Calculated properties

gas-phase dissociation BCl2(SMe) → BCl2 + SMe / ωB97M-V//ωB97X-D3(BJ) (remark: not checked against measurements) / bond dissociation energy (BDE) at 0 K: 4.49 eV
gas-phase dissociation IrCp(CNMe) → IrCp + CNMe, CNMe: methyl isocyanide / B2GP-PLYP-D3(BJ)//ωB97X-D3(BJ) (remark: not checked against measurements; a ground state's spin is unsure) / bond dissociation energy (BDE) at 0 K: 3.10 eV
gas-phase dissociation GaMe2(PH3) → GaMe(PH3) + CH3 / CCSD(T)//ωB97X-D3(BJ) (remark: not checked against measurements) / bond dissociation energy (BDE) at 0 K: 1.54 eV
dissociation of RuI2(CO)2 into RuI(CO)2 and I in the gas phase / PBE0-D3(BJ)//ωB97X-D3(BJ) (remark: not checked against measurements) / bond dissociation energy (BDE) at 0 K: 2.13 eV
dissociation of AlHFCl into AlFCl and H in the gas phase / r²SCAN-D4//ωB97X-D3(BJ) (remark: not checked against measurements) / bond dissociation energy (BDE) at 0 K: 3.42 eV
the gas-phase dissociation CF3OH → CF3O + H, parent molecule: trifluoromethanol / B2GP-PLYP-D3(BJ)//ωB97X-D3(BJ) (remark: not checked against measurements) / bond dissociation energy (BDE) at 0 K: 4.96 eV
the gas-phase dissociation Mo(CO) → Mo + CO / B2GP-PLYP-D3(BJ)//ωB97X-D3(BJ) (remark: not checked against measurements) / bond dissociation energy (BDE) at 0 K: 0.44 eV
the gas-phase dissociation Mo(OAc)2 → Mo(OAc) + OAc / B2GP-PLYP-D3(BJ)//ωB97X-D3(BJ) (remark: not checked against measurements) / bond dissociation energy (BDE) at 0 K: 5.54 eV
cleavage of the Rh(NH2)–NH2 bond in gas-phase Rh(NH2)2 / CCSD(T)//ωB97X-D3(BJ) (remark: not checked against measurements) / bond dissociation energy (BDE) at 0 K: 3.00 eV
gas-phase dissociation SnMe3(OiPr) → SnMe2(OiPr) + CH3 / B2GP-PLYP-D3(BJ)//ωB97X-D3(BJ) (remark: not checked against measurements) / bond dissociation energy (BDE) at 0 K: 2.86 eV
dissociation of TaO2F into TaO2 and F in the gas phase / CCSD(T)//ωB97X-D3(BJ) (remark: not checked against measurements) / bond dissociation energy (BDE) at 0 K: 5.95 eV
gas-phase dissociation SnMe3(O2CH) → SnMe2(O2CH) + CH3 / PBE0-D3(BJ)//ωB97X-D3(BJ) (remark: not checked against measurements) / bond dissociation energy (BDE) at 0 K: 2.89 eV
gas-phase dissociation ZnEt(OiPr) → Zn(OiPr) + C2H5 / PBE0-D3(BJ)//ωB97X-D3(BJ) (remark: not checked against measurements) / bond dissociation energy (BDE) at 0 K: 2.82 eV
gas-phase dissociation SnF4(NCMe) → SnF3(NCMe) + F, NCMe: acetonitrile / ωB97M-V//ωB97X-D3(BJ) (remark: not checked against measurements) / bond dissociation energy (BDE) at 0 K: 4.75 eV
gas-phase dissociation GeCl2(NCMe) → GeCl2 + MeCN, NCMe: acetonitrile / ωB97M-V//ωB97X-D3(BJ) (remark: not checked against measurements) / bond dissociation energy (BDE) at 0 K: 0.48 eV
the gas-phase dissociation SnHCl3 → SnCl3 + H / r²SCAN-D4//ωB97X-D3(BJ) (remark: not checked against measurements) / bond dissociation energy (BDE) at 0 K: 2.78 eV
gas-phase dissociation SiH2(NsBu2) → SiH2 + NsBu2 / PBE0-D3(BJ)//ωB97X-D3(BJ) (remark: not checked against measurements) / bond dissociation energy (BDE) at 0 K: 2.98 eV
cleavage of the CH3CF2–CH3 bond in gas-phase CH3CF2CH3, parent molecule: 2,2-difluoropropane / B2GP-PLYP-D3(BJ)//ωB97X-D3(BJ) (remark: not checked against measurements) / bond dissociation energy (BDE) at 0 K: 3.95 eV
the gas-phase dissociation SeOCl → SeO + Cl / PBE0-D3(BJ)//ωB97X-D3(BJ) (remark: not checked against measurements) / bond dissociation energy (BDE) at 0 K: 2.37 eV
gas-phase dissociation Ru(cod)(CO)2 → Ru(cod)(CO) + CO, cod: 1,5-cyclooctadiene / PBE0-D3(BJ)//ωB97X-D3(BJ) (remark: not checked against measurements) / bond dissociation energy (BDE) at 0 K: 1.87 eV
the gas-phase dissociation BCl2I → BClI + Cl / B2GP-PLYP-D3(BJ)//ωB97X-D3(BJ) (remark: not checked against measurements) / bond dissociation energy (BDE) at 0 K: 4.94 eV
the gas-phase dissociation InCl3(NCMe) → InCl3 + MeCN, NCMe: acetonitrile / r²SCAN-D4//ωB97X-D3(BJ) (remark: not checked against measurements) / bond dissociation energy (BDE) at 0 K: 0.95 eV
the gas-phase dissociation NHEt → NEt + H, parent molecule: ethylaminyl radical / CCSD(T)//ωB97X-D3(BJ) (remark: not checked against measurements) / bond dissociation energy (BDE) at 0 K: 3.63 eV
gas-phase dissociation Ta(NtBu)(NEtMe)3 → Ta(NtBu)(NEtMe)2 + NEtMe / B2GP-PLYP-D3(BJ)//ωB97X-D3(BJ) (remark: not checked against measurements) / bond dissociation energy (BDE) at 0 K: 4.15 eV
gas-phase dissociation MoCpMe(CO)3 → MoCpMe(CO)2 + CO / r²SCAN-D4//ωB97X-D3(BJ) (remark: not checked against measurements) / bond dissociation energy (BDE) at 0 K: 1.81 eV
gas-phase dissociation nPrCHO → CH2CH2CHO + CH3, parent molecule: butanal / r²SCAN-D4//ωB97X-D3(BJ) (remark: not checked against measurements) / bond dissociation energy (BDE) at 0 K: 3.39 eV
cleavage of the AsH–SiH3 bond in gas-phase AsH(SiH3) / PBE0-D3(BJ)//ωB97X-D3(BJ) (remark: not checked against measurements) / bond dissociation energy (BDE) at 0 K: 2.59 eV
gas-phase dissociation iBu → CH3CH(CH)CH3 + H, parent molecule: isobutyl radical / B2GP-PLYP-D3(BJ)//ωB97X-D3(BJ) (remark: not checked against measurements) / bond dissociation energy (BDE) at 0 K: 4.54 eV
vapor-phase Re(OH) splitting into one rhenium atom and OH / PBE0-D3(BJ)//ωB97X-D3(BJ) (remark: not checked against measurements; includes a large, rough spin-orbit shift) / bond dissociation energy (BDE) at 0 K: 3.60 eV
gas-phase dissociation ZrCp(NMe2)3 → Zr(NMe2)3 + Cp / ωB97M-V//ωB97X-D3(BJ) (remark: not checked against measurements) / bond dissociation energy (BDE) at 0 K: 4.20 eV
dissociation of MoFCl5 into MoFCl4 and Cl in the gas phase / r²SCAN-D4//ωB97X-D3(BJ) (remark: not checked against measurements) / bond dissociation energy (BDE) at 0 K: 1.75 eV
gas-phase dissociation PMe → P + CH3 / PBE0-D3(BJ)//ωB97X-D3(BJ) (remark: not checked against measurements) / bond dissociation energy (BDE) at 0 K: 2.81 eV